Calculated properties

disordered RuO2 layer on Ru(0001), with 3.8 OH per nm² (a model of ruthenium's native oxide), carrying the product of O-H* + MoOCl4 → O-MoOCl3* + HCl, reaction MoOCl3* + H2 → MoHOCl2* + HCl, 1.57 nm² supercell, gas pressure 10 Pa
functional: transition-state theory on optB88-vdW//r2SCAN+rVV10
remark: not checked against measurements; its electronic state is in doubt; one patch of a glass that a learned potential made
log10 of the net rate per site in s⁻¹, ignoring competing reactions (150 °C): -9.7
log10 of the net rate per site in s⁻¹, ignoring competing reactions (250 °C): -7.4
log10 of the net rate per site in s⁻¹, ignoring competing reactions (350 °C): -5.9
log10 of the net rate per site in s⁻¹, ignoring competing reactions (450 °C): -4.8

clean (110) facet of W, reaction Mo(NMe2)4 → C8H23MoN4* + H* (by C-H scission; Mo(NMe2)4 = tetrakis(dimethylamido)molybdenum) at a full inhibitor layer of butanethiol (bound by BuSH → C4H9S* + ½ H2; 6.1 per nm²), 1.48 nm² supercell, gas pressure 10 Pa
functional: transition-state theory on r2SCAN+rVV10
remark: not checked against measurements; from a constrained structure, not a true saddle; the final products' energy is unknown; with estimated vibrations
log10 of the net rate per site in s⁻¹, ignoring competing reactions (150 °C): -90.0
log10 of the net rate per site in s⁻¹, ignoring competing reactions (250 °C): -74.0
log10 of the net rate per site in s⁻¹, ignoring competing reactions (350 °C): -63.1

TiN(100) (clean surface), reaction Hf(MeCp)2Me2 → C14H19Hf* + H* (by C-H scission, on the surface's metal atoms; Hf(MeCp)2Me2 = dimethylbis(methylcyclopentadienyl)hafnium), 1.78 nm² supercell, gas pressure 10 Pa
functional: transition-state theory on optB88-vdW//r2SCAN+rVV10
remark: r2SCAN+rVV10 missed its lab check on sticking probabilities; assumes that the H is carried off; other bonds change too
log10 of the net rate per site in s⁻¹, ignoring competing reactions (150 °C): -4.7
log10 of the net rate per site in s⁻¹, ignoring competing reactions (250 °C): -4.1
log10 of the net rate per site in s⁻¹, ignoring competing reactions (350 °C): -3.8
log10 of the net rate per site in s⁻¹, ignoring competing reactions (450 °C): -3.5

methylated a-SiO$_{2}$ representing SiOCH, with surface densities of 2.8 nm⁻² for Si-CH$_{3}$ and 1.4 nm⁻² for OH, reaction O-H* + Si(NCO)4 → O-Si(NCO)3* + HNCO at a full inhibitor layer of (dimethylamino)trimethylsilane (bound by SiMe3(NMe2) + H* → SiC3H9* + C2H7N; 0.7 per nm²), 1.45 nm² supercell, gas pressure 10 Pa
functional: transition-state theory on r2SCAN+rVV10
remark: not checked against measurements; one patch of a glass that a learned potential made; the slab may have a lower form; with estimated vibrations
log10 of the net rate per site in s⁻¹, ignoring competing reactions (150 °C): -14.9
log10 of the net rate per site in s⁻¹, ignoring competing reactions (250 °C): -12.6
log10 of the net rate per site in s⁻¹, ignoring competing reactions (350 °C): -11.0